harmonic transition-state theory on optB88-vdW//rev-vdW-DF2 run on Cl-transfer step from adsorbed SiCl2 to the Rh(211) surface, SiCl2* → SiCl* + Cl* (remark: the same calculation in rev-vdW-DF2 missed its lab check on barriers) finished: lg(k_fwd/s⁻¹) at 200 °C = 12.2, lg(k_fwd/s⁻¹) at 300 °C = 12.2, lg(k_fwd/s⁻¹) at 400 °C = 12.3, log10 of the reverse rate coefficient in s⁻¹ per surface site at 300 °C, for unit coverages of the reacting species = 1.9, base-10 logarithm of the reactive sticking coefficient at 300 °C = 0.0
harmonic transition-state theory on rev-vdW-DF2 run on the reaction CH3I* → CH3* + I* on Mo(111) (remark: this method missed its lab check on barriers) finished: lg(k_fwd/s⁻¹) at 200 °C = 11.6, lg(k_fwd/s⁻¹) at 300 °C = 11.7, lg(k_fwd/s⁻¹) at 400 °C = 11.7, log10 of the reverse rate coefficient in s⁻¹ per surface site at 300 °C, for unit coverages of the reacting species = -6.7, base-10 logarithm of the reactive sticking coefficient at 300 °C = 0.0
harmonic transition-state theory on RPBE//rev-vdW-DF2 run on the reaction cyclo[C(C(C)(CH3))CCHC(CH3)(O)CHCH]* → cyclo[C(C(C)(CH2))CCHC(CH3)(O)CHCH]* + H* on Ru(10-11) finished: lg(k_fwd/s⁻¹) at 200 °C = 5.6, lg(k_fwd/s⁻¹) at 300 °C = 6.8, lg(k_fwd/s⁻¹) at 400 °C = 7.7, log10 of the reverse rate coefficient in s⁻¹ per surface site at 300 °C, for unit coverages of the reacting species = 6.2
harmonic transition-state theory on rev-vdW-DF2 run on dissociation of adsorbed CO2 into CO* and O* on Si-terminated TaSi2(10-12) (remark: this method missed its lab check on barriers; the surface itself rearranges) finished: lg(k_fwd/s⁻¹) at 200 °C = 9.1, lg(k_fwd/s⁻¹) at 300 °C = 10.1, lg(k_fwd/s⁻¹) at 400 °C = 10.7, log10 of the reverse rate coefficient in s⁻¹ per surface site at 300 °C, for unit coverages of the reacting species = -4.4
harmonic transition-state theory on rev-vdW-DF2 run on reaction Ni(CH2CHCH2)(Cp)* → Ni(Cp)* + CH2CHCH2* on Al/Ni-terminated NiAl(110) (remark: this method missed its lab check on barriers; DFT didn't follow the whole path) finished: lg(k_fwd/s⁻¹) at 200 °C = -0.5, lg(k_fwd/s⁻¹) at 300 °C = 1.6, lg(k_fwd/s⁻¹) at 400 °C = 3.1, log10 of the reverse rate coefficient in s⁻¹ per surface site at 300 °C, for unit coverages of the reacting species = -9.5, base-10 logarithm of the reactive sticking coefficient at 300 °C = -10.1
harmonic transition-state theory on rev-vdW-DF2 run on reaction Ir(cod)(Cp)* + O* → Ir(Cp)* + cyclo[CH(O)CH2CH2CHCHCH2CH2CH]* on Ir(211), cod: 1,5-cyclooctadiene (remark: this method missed its lab check on barriers; a much lower path may exist; only an estimate, as no saddle converged) finished: log10 k_fwd (s⁻¹ per site, unit coverages) at 200 °C = -43.6, log10 k_fwd (s⁻¹ per site, unit coverages) at 300 °C = -33.8, log10 k_fwd (s⁻¹ per site, unit coverages) at 400 °C = -26.9, log10 of the reverse rate coefficient in s⁻¹ per surface site at 300 °C, for unit coverages of the reacting species = -55.9
harmonic transition-state theory on r2SCAN+rVV10//rev-vdW-DF2 run on H-transfer step from adsorbed CH2CHOH to the Ni(111) surface, CH2CHOH* → CH2COH* + H* (remark: the same calculation in rev-vdW-DF2 missed its lab check on barriers) finished: lg(k_fwd/s⁻¹) at 200 °C = 9.1, lg(k_fwd/s⁻¹) at 300 °C = 9.8, lg(k_fwd/s⁻¹) at 400 °C = 10.2, log10 of the reverse rate coefficient in s⁻¹ per surface site at 300 °C, for unit coverages of the reacting species = 8.2, base-10 logarithm of the reactive sticking coefficient at 300 °C = 0.0
harmonic transition-state theory on optB88-vdW//rev-vdW-DF2 run on MoO2Cl2* dissociation to MoOCl2* and O* on the Mo/N termination of β-Mo2N(001) (remark: the same calculation in rev-vdW-DF2 missed its lab check on barriers; it probably has a faster way to split) finished: lg(k_fwd/s⁻¹) at 200 °C = -4.0, lg(k_fwd/s⁻¹) at 300 °C = -0.9, lg(k_fwd/s⁻¹) at 400 °C = 1.2, log10 of the reverse rate coefficient in s⁻¹ per surface site at 300 °C, for unit coverages of the reacting species = 7.5, base-10 logarithm of the reactive sticking coefficient at 300 °C = 0.0
harmonic transition-state theory on RPBE//rev-vdW-DF2 run on H-transfer step from adsorbed CHCHCHCHCHO to the Cu(111) surface, CHCHCHCHCHO* → CHCHCCHCHO* + H* finished: lg(k_fwd/s⁻¹) at 200 °C = 4.0, lg(k_fwd/s⁻¹) at 300 °C = 5.7, lg(k_fwd/s⁻¹) at 400 °C = 6.9, log10 of the reverse rate coefficient in s⁻¹ per surface site at 300 °C, for unit coverages of the reacting species = 9.0
harmonic transition-state theory on r2SCAN+rVV10//rev-vdW-DF2 run on reaction H2* → 2 H* on Al-terminated γ-TiAl(110) (remark: the same calculation in rev-vdW-DF2 missed its lab check on barriers; a lower path, on which other bonds change too, may exist; the slab's lower magnetic state isn't used) finished: lg(k_fwd/s⁻¹) at 200 °C = 1.6, lg(k_fwd/s⁻¹) at 300 °C = 3.0, lg(k_fwd/s⁻¹) at 400 °C = 4.0, log10 of the reverse rate coefficient in s⁻¹ per surface site at 300 °C, for unit coverages of the reacting species = -4.5, base-10 logarithm of the reactive sticking coefficient at 300 °C = -8.7
harmonic transition-state theory on r2SCAN+rVV10//rev-vdW-DF2 run on elementary step CH3CH2CH2CH2* → CH3CH2CH2CH* + H* at the Al/Rh-terminated (110) surface of RhAl (remark: the same calculation in rev-vdW-DF2 missed its lab check on barriers) finished: lg(k_fwd/s⁻¹) at 200 °C = 6.9, lg(k_fwd/s⁻¹) at 300 °C = 8.0, lg(k_fwd/s⁻¹) at 400 °C = 8.7, log10 of the reverse rate coefficient in s⁻¹ per surface site at 300 °C, for unit coverages of the reacting species = 8.6
harmonic transition-state theory on rev-vdW-DF2 run on decomposition of MoOCl3* into MoCl3* and O* over the Mo/Si-terminated (110) facet of MoSi2 in its tetragonal phase (remark: this method missed its lab check on barriers; no saddle, as the path falls straight to the products) finished: lg(k_fwd/s⁻¹) at 200 °C = 5.0, lg(k_fwd/s⁻¹) at 300 °C = 6.3, lg(k_fwd/s⁻¹) at 400 °C = 7.3, log10 of the reverse rate coefficient in s⁻¹ per surface site at 300 °C, for unit coverages of the reacting species = 8.5, base-10 logarithm of the reactive sticking coefficient at 300 °C = 0.0
harmonic transition-state theory on RPBE//rev-vdW-DF2 run on reaction ZrBr3* → ZrBr2* + Br* on Si-terminated ZrSi2(021) (axes c < a < b) finished: lg(k_fwd/s⁻¹) at 200 °C = 5.6, lg(k_fwd/s⁻¹) at 300 °C = 6.9, lg(k_fwd/s⁻¹) at 400 °C = 7.7, log10 of the reverse rate coefficient in s⁻¹ per surface site at 300 °C, for unit coverages of the reacting species = 4.6
harmonic transition-state theory on RPBE//rev-vdW-DF2 run on surface reaction CH2C(CH2)NCH_ads → CH2C(CH2)N_ads + CH_ads on CoSi2(111), Si termination finished: lg(k_fwd/s⁻¹) at 200 °C = 4.3, lg(k_fwd/s⁻¹) at 300 °C = 5.8, lg(k_fwd/s⁻¹) at 400 °C = 6.9, log10 of the reverse rate coefficient in s⁻¹ per surface site at 300 °C, for unit coverages of the reacting species = 7.7
harmonic transition-state theory on optB88-vdW//rev-vdW-DF2 run on the reaction CH3O* → HCHO* + H* on Al-terminated RuAl(100) (remark: the same calculation in rev-vdW-DF2 missed its lab check on barriers; a structure isn't fully relaxed) finished: lg(k_fwd/s⁻¹) at 200 °C = -0.4, lg(k_fwd/s⁻¹) at 300 °C = 1.9, lg(k_fwd/s⁻¹) at 400 °C = 3.6, log10 of the reverse rate coefficient in s⁻¹ per surface site at 300 °C, for unit coverages of the reacting species = 5.2
harmonic transition-state theory on r2SCAN+rVV10//rev-vdW-DF2 run on fragmentation CH3NH2(a) → CH3(a) + NH2(a) on (210)-oriented HfSi with silicon termination (axis convention b < c < a) (remark: the same calculation in rev-vdW-DF2 missed its lab check on barriers) finished: lg(k_fwd/s⁻¹) at 200 °C = -10.2, lg(k_fwd/s⁻¹) at 300 °C = -6.2, lg(k_fwd/s⁻¹) at 400 °C = -3.4, log10 of the reverse rate coefficient in s⁻¹ per surface site at 300 °C, for unit coverages of the reacting species = -5.6, base-10 logarithm of the reactive sticking coefficient at 300 °C = -9.2
harmonic transition-state theory on r2SCAN+rVV10//rev-vdW-DF2 run on dissociation of adsorbed SiCl2CH3 into adsorbed SiClCH3 and an adsorbed Cl atom on Si-terminated IrSi(011) (axes b < a < c) (remark: the same calculation in rev-vdW-DF2 missed its lab check on barriers) finished: lg(k_fwd/s⁻¹) at 200 °C = 12.3, lg(k_fwd/s⁻¹) at 300 °C = 12.3, lg(k_fwd/s⁻¹) at 400 °C = 12.4, log10 of the reverse rate coefficient in s⁻¹ per surface site at 300 °C, for unit coverages of the reacting species = 6.6
harmonic transition-state theory on RPBE//rev-vdW-DF2 run on the reaction Al(CH3CH(CH2)CH3)2(CH3CH(CH3)O)* → Al(CH3CH(CH2)CH3)2* + CH3CH(CH3)O* on Al-terminated Al3Ti(110) finished: lg(k_fwd/s⁻¹) at 200 °C = 5.7, lg(k_fwd/s⁻¹) at 300 °C = 6.9, lg(k_fwd/s⁻¹) at 400 °C = 7.7, log10 of the reverse rate coefficient in s⁻¹ per surface site at 300 °C, for unit coverages of the reacting species = 5.7, base-10 logarithm of the reactive sticking coefficient at 300 °C = -9.7
harmonic transition-state theory on r2SCAN+rVV10//rev-vdW-DF2 run on reaction iPr-amd* → CH3CH(CH3)NC(CH3)NC(CH3)CH3* + H* on Co/Si-terminated CoSi(100), iPr-amd: N,N'-diisopropylacetamidinate (remark: the same calculation in rev-vdW-DF2 missed its lab check on barriers; the slab's lower magnetic state isn't used) finished: lg(k_fwd/s⁻¹) at 200 °C = 4.3, lg(k_fwd/s⁻¹) at 300 °C = 5.7, lg(k_fwd/s⁻¹) at 400 °C = 6.7, log10 of the reverse rate coefficient in s⁻¹ per surface site at 300 °C, for unit coverages of the reacting species = 7.5
harmonic transition-state theory on rev-vdW-DF2 run on reaction cod* → cyclo[CH2CH2CHCHCH2CHCHCH]* + H* on Al-terminated θ-CuAl2(001), cod: 1,5-cyclooctadiene (remark: this method missed its lab check on barriers) finished: lg(k_fwd/s⁻¹) at 200 °C = 1.8, lg(k_fwd/s⁻¹) at 300 °C = 3.6, lg(k_fwd/s⁻¹) at 400 °C = 4.9, log10 of the reverse rate coefficient in s⁻¹ per surface site at 300 °C, for unit coverages of the reacting species = 4.4, base-10 logarithm of the reactive sticking coefficient at 300 °C = -3.2
harmonic transition-state theory on RPBE//rev-vdW-DF2 run on the reaction CH3NH* → CH2NH* + H* on Al-terminated Al3Ta(110) finished: lg(k_fwd/s⁻¹) at 200 °C = -8.5, lg(k_fwd/s⁻¹) at 300 °C = -4.9, lg(k_fwd/s⁻¹) at 400 °C = -2.3, log10 of the reverse rate coefficient in s⁻¹ per surface site at 300 °C, for unit coverages of the reacting species = 7.4
harmonic transition-state theory on optB88-vdW//rev-vdW-DF2 run on the reaction Al(C2H5)2Cl* → Al(C2H5)Cl* + C2H5* on Al/Ir-terminated IrAl(110) (remark: the same calculation in rev-vdW-DF2 missed its lab check on barriers) finished: lg(k_fwd/s⁻¹) at 200 °C = 12.1, lg(k_fwd/s⁻¹) at 300 °C = 12.2, lg(k_fwd/s⁻¹) at 400 °C = 12.2, log10 of the reverse rate coefficient in s⁻¹ per surface site at 300 °C, for unit coverages of the reacting species = 8.4, base-10 logarithm of the reactive sticking coefficient at 300 °C = 0.0
harmonic transition-state theory on rev-vdW-DF2 run on reaction Al(CH3CH(CH2)CH3)3* + ScCp2Cl* → Al(CH3CH(CH2)CH3)3Cl* + ScCp2* on Al/Sc-terminated Al3Sc(111) (remark: this method missed its lab check on barriers; the path may rise further; only an estimate, as no saddle converged) finished: log10 k_fwd (s⁻¹ per site, unit coverages) at 200 °C = 6.0, log10 k_fwd (s⁻¹ per site, unit coverages) at 300 °C = 7.2, log10 k_fwd (s⁻¹ per site, unit coverages) at 400 °C = 8.1, log10 of the reverse rate coefficient in s⁻¹ per surface site at 300 °C, for unit coverages of the reacting species = 11.1
harmonic transition-state theory on rev-vdW-DF2 run on reaction Ti(Cp)* → Ti* + (Cp)* on N/Ti-terminated TiN(100) (remark: this method missed its lab check on barriers; the saddle has no imaginary mode on a rigid slab) finished: lg(k_fwd/s⁻¹) at 200 °C = -5.1, lg(k_fwd/s⁻¹) at 300 °C = -2.0, lg(k_fwd/s⁻¹) at 400 °C = 0.2, log10 of the reverse rate coefficient in s⁻¹ per surface site at 300 °C, for unit coverages of the reacting species = 12.5
harmonic transition-state theory on optB88-vdW//rev-vdW-DF2 run on reaction SiF* → F* + Si* on Si/Ti-terminated C54-TiSi2(131) (axes a < b < c) (remark: the same calculation in rev-vdW-DF2 missed its lab check on barriers; the saddle is mainly another motion than the bond's breaking) finished: lg(k_fwd/s⁻¹) at 200 °C = 11.3, lg(k_fwd/s⁻¹) at 300 °C = 11.5, lg(k_fwd/s⁻¹) at 400 °C = 11.7, log10 of the reverse rate coefficient in s⁻¹ per surface site at 300 °C, for unit coverages of the reacting species = 3.3
harmonic transition-state theory on r2SCAN+rVV10//rev-vdW-DF2 run on breakdown of SiCl3CH3 already adsorbed on tungsten (110) into CH3* and SiCl3* (remark: the same calculation in rev-vdW-DF2 missed its lab check on barriers; the path may rise further; only an estimate, as no saddle converged; further bonds break past the saddle) finished: lg(k_fwd/s⁻¹) at 200 °C = 11.3, lg(k_fwd/s⁻¹) at 300 °C = 11.5, lg(k_fwd/s⁻¹) at 400 °C = 11.5, log10 of the reverse rate coefficient in s⁻¹ per surface site at 300 °C, for unit coverages of the reacting species = -4.6, base-10 logarithm of the reactive sticking coefficient at 300 °C = 0.0
harmonic transition-state theory on rev-vdW-DF2 run on splitting of adsorbed cyclo[CH(SiCl2)CHCHCHCH] into surface-bound cyclopentadienyl and SiCl2 on the silicon-terminated (210) face of TiSi (lattice constants b < c < a) (remark: this method missed its lab check on barriers; the saddle has no imaginary mode on a rigid slab; the saddle is mainly another motion than the bond's breaking) finished: lg(k_fwd/s⁻¹) at 200 °C = 8.3, lg(k_fwd/s⁻¹) at 300 °C = 8.9, lg(k_fwd/s⁻¹) at 400 °C = 9.3, log10 of the reverse rate coefficient in s⁻¹ per surface site at 300 °C, for unit coverages of the reacting species = 6.5
harmonic transition-state theory on optB88-vdW//rev-vdW-DF2 run on the reaction CH3CHNCH3* → CH3CNCH3* + H* on Ru/Si-terminated CsCl-type RuSi(110) (remark: the same calculation in rev-vdW-DF2 missed its lab check on barriers) finished: lg(k_fwd/s⁻¹) at 200 °C = 7.9, lg(k_fwd/s⁻¹) at 300 °C = 8.6, lg(k_fwd/s⁻¹) at 400 °C = 9.2, log10 of the reverse rate coefficient in s⁻¹ per surface site at 300 °C, for unit coverages of the reacting species = 7.3, base-10 logarithm of the reactive sticking coefficient at 300 °C = 0.0
harmonic transition-state theory on RPBE//rev-vdW-DF2 run on dissociation of adsorbed SiH2N(CH3)2 into SiHN(CH3)2* and H* on Si-terminated Mo5Si3(110) (remark: the barrier may be too low, as DFT didn't follow the whole path) finished: lg(k_fwd/s⁻¹) at 200 °C = 6.2, lg(k_fwd/s⁻¹) at 300 °C = 7.4, lg(k_fwd/s⁻¹) at 400 °C = 8.3, log10 of the reverse rate coefficient in s⁻¹ per surface site at 300 °C, for unit coverages of the reacting species = 5.9
harmonic transition-state theory on optB88-vdW//rev-vdW-DF2 run on formation of iPr-amd* and SiH2* from SiH2N(C(CH3)(NCH(CH3)2))(CH(CH3)2)* on the (0001) surface of cobalt, iPr-amd: N,N'-diisopropylacetamidinate (remark: the same calculation in rev-vdW-DF2 missed its lab check on barriers; the barrier may be far too high, as the path may not begin at the reactant's lowest pose; further bonds break past the saddle) finished: lg(k_fwd/s⁻¹) at 200 °C = 0.3, lg(k_fwd/s⁻¹) at 300 °C = 2.3, lg(k_fwd/s⁻¹) at 400 °C = 3.7, log10 of the reverse rate coefficient in s⁻¹ per surface site at 300 °C, for unit coverages of the reacting species = 1.5
harmonic transition-state theory on r2SCAN+rVV10//rev-vdW-DF2 run on the reaction CH3* → CH2* + H* on Al/Co-terminated CoAl(110) (remark: the same calculation in rev-vdW-DF2 missed its lab check on barriers; the slab's lower magnetic state isn't used) finished: lg(k_fwd/s⁻¹) at 200 °C = 9.5, lg(k_fwd/s⁻¹) at 300 °C = 10.2, lg(k_fwd/s⁻¹) at 400 °C = 10.6, log10 of the reverse rate coefficient in s⁻¹ per surface site at 300 °C, for unit coverages of the reacting species = 6.8